Q: What does r2SCAN meta-GGA give for the (11-20) facet of Al3PAs2 (P3m1, no. 156) (10.0 Å thick film)?
A: The surface energy is 0.90 J m⁻².

Task: estimate the r2SCAN meta-GGA result for the (1 0 0) facet of ferroelectric NaNO2 (5.3 Å thick film).
Answer: surface energy 0.27 J m⁻²

Q: What does r2SCAN meta-GGA give for the (10-10) surface of wurtzite AlP (P63mc) (16.7 Å film)?
A: The surface energy is 0.93 J m⁻².

Task: estimate the DFT (PBE) result for the (11-20) surface of In3As2Sb (P3m1) (4.4 Å film) (remark: doubtful: it includes the strain energy of another functional's geometry).
Answer: surface energy 0.34 J m⁻²

Q: What does r²SCAN+rVV10 give for the (11-20) facet of NiTeSe (P3m1, no. 156) (9.2 Å thick film) (remark: doubtful: it includes the strain energy of another functional's geometry)?
A: The surface energy is 0.85 J m⁻².

Q: What does Stillinger-Weber (force field) give for the (0 0 1) facet of ZnS (P42/mnm, no. 136) (15.2 Å thick film)?
A: The surface energy is 1.08 J m⁻².

Q: What does r²SCAN+SOC give for the (010) surface of TiMo (Cmmm) (9.3 Å film)?
A: The surface energy is 2.33 J m⁻².

Task: estimate the PBE+D3 result for the (10-10) facet of wurtzite CdS (10.9 Å thick film) (remark: doubtful: it includes the strain energy of another functional's geometry).
Answer: surface energy 0.50 J m⁻²

Task: estimate the DFT (PBEsol) result for the (1 1 0) facet of CaSrPBr (P4/mmm, no. 123) (6.1 Å thick film).
Answer: surface energy 0.33 J m⁻²

Q: What does revPBE+D3(BJ) give for the (11-20) surface of Si2CGe (R3m) (5.0 Å film) (remark: doubtful: it includes the strain energy of another functional's geometry)?
A: The surface energy is 1.07 J m⁻².

Task: estimate the PET-OMat-S (machine-learned potential) result for the (1 1 0) facet of ZnMn (Pm-3m, no. 221) (10.4 Å thick film).
Answer: surface energy 1.41 J m⁻²

Q: What does PET-OMat-S (machine-learned potential) give for the (10-10) facet of RuRe (R-3m, no. 166) (3.9 Å thick film)?
A: The surface energy is 2.90 J m⁻².

Task: estimate the DFT-LDA result for the (010) surface of Al2PSb (Cm) (4.1 Å film) (remark: doubtful: it includes the strain energy of another functional's geometry).
Answer: surface energy 0.71 J m⁻²

Q: What does PW91 give for the (010) surface of CoNiGeSi (Pmn21) (10.6 Å film) (remark: doubtful: it includes the strain energy of another functional's geometry)?
A: The surface energy is 1.99 J m⁻².

Q: What does PET-OMat-S (machine-learned potential) give for the (1 1 0) facet of SnGeSSe (Pmc21, no. 26) (8.8 Å thick film)?
A: The surface energy is 0.20 J m⁻².

In the lab, TiO2 (rutile, P42/mnm) shows a mean surface energy of 2.2 J/m² (anhydrous surface).
Q: What does DFT (PBEsol) give for the (0 0 1) facet of TiO2 (Pnma, no. 62) (4.5 Å thick film)?
A: The surface energy is 0.79 J m⁻².